crystal	system	theory	remark	result
Ru(CH2CHCHCH2)(PhEt) adsorbed on Ru(10-15) precovered with 11.8 H per nm²	1.69 nm² cell, PhEt: ethylbenzene	rev-vdW-DF2	an adsorbate's ring lies on the surface, and has nearly left its metal	shortest bond from adsorbate Ru to surface Ru 2.55 Å; shortest bond from adsorbate C to surface Ru 2.18 Å; longest C-C bond length within the adsorbate 1.53 Å; longest Ru-C bond length within the adsorbate 2.29 Å; Ru-H bond length within the adsorbate 2.01 Å
Ru(chd)(CO)3 adsorbed on Ru/Si-terminated CsCl-type RuSi(110)	chd: 1,3-cyclohexadiene	rev-vdW-DF2	-	shortest bond from adsorbate Ru to surface Ru 2.93 Å; shortest bond from adsorbate C to surface Ru 2.00 Å; longest Ru-C bond length within the adsorbate 2.49 Å; longest C-O bond length within the adsorbate 1.19 Å